[GGA-PBE] Heusler Rh2CuSn [Fm-3m], +3.6% biaxial strain in the (001) plane: crystal density = 10.43 g cm⁻³, average nearest-neighbor distance = 2.721 Å, smallest first-neighbour distance of rhodium = 2.721 Å, distance from rhodium to the furthest atom in its first coordination sphere = 2.721 Å, lattice strain perpendicular to the (001) planes = -4.204 %
[r²SCAN] NbTa2TiO8 [Immm, no. 71], 4 GPa: cell length a = 5.881 Å, b lattice parameter = 6.768 Å, c = 6.834 Å, crystal density = 7.700 g cm⁻³, average nearest-neighbor distance = 1.995 Å, smallest first-neighbour distance of oxygen = 1.986 Å
[GGA-PBE] Al3AgLi2O6 [C2/m, no. 12], -1.6% isotropic strain within the (001) plane: effective mass of electrons = 0.47 m₀
[DFT-LDA] B2 RhTi: density of states N(E) averaged over approximately EF ± 0.2 eV = 1.352 states/eV per atom, average Fermi velocity = 3.575 10⁵ m/s
[PBE+U] GaCoLiF6 [P321, no. 150]: magnetic moment = 0.33 μ_B/atom
[MACE-MPA-0 (machine-learned potential)] ZrTi2SrO6 [P4/mmm, no. 123], 12 GPa: mean atomic volume = 11.2 A^3/atom
[DFT-LDA] zincblende cadmium sulphide: VRH Poisson's ratio = 0.375, polycrystalline longitudinal sound velocity = 4.312 km s⁻¹, vt (polycrystal) = 1.926 km s⁻¹, Debye temperature derived from elastic moduli = 225.1 K; vs observed: CdS (hexagonal, P63mc): Poisson's ratio = 0.38 (polycrystal, 293 K); CdS (hexagonal, point group 6mm, P63mc): transverse speed of sound = 1800 m/s (single crystal, shear mode); CdS (wurtzite, P63mc): longitudinal speed of sound = 4.24 km/s, Debye temperature = 219.32 K (from elastic constants)
[GGA-PBE] AgLiCl2 [R-3m, no. 166]: mean atomic volume = 19.7 A^3/atom
[HSE06@PBE] wurtzite AlSb [P63mc], -3% biaxial strain in the (0001) plane: calculated minimum direct band gap = 2.058 eV; vs observed: unstrained AlSb (F-43m): smallest direct gap = 2.3 eV (300 K)
[vdW-DF-cx] ZrTiNb4Si12 [P2] (remark: doubtful: it includes the strain energy of another functional's geometry): formation energy from the elements = -0.62 eV/atom
[GGA-PBE] HgCuAgI4 [P222, no. 16], -2% isotropic strain within the (001) plane: total energy per atom referenced to zero strain = 2.368 meV per atom, average in-plane stress (σxx + σyy)/2 (tensile > 0) = -0.483 GPa
[SevenNet-l3i5 (machine-learned potential)] ZrAl2BaO6 [P4/mmm, no. 123]: mean atomic volume = 10.8 A^3/atom